{"formula": "BaLu2O4", "sg": "Fd-3m", "xc": "SCAN+rVV10", "remark": "doubtful: it includes the strain energy of another functional's geometry", "formation energy from the elements [eV/atom]": -3.62}
{"formula": "Ca3Ag3AsSb2", "sg": "P-62m", "xc": "r2SCAN+D3(BJ)", "remark": "doubtful: it includes the strain energy of another functional's geometry", "formation energy from the elements [eV/atom]": -0.82}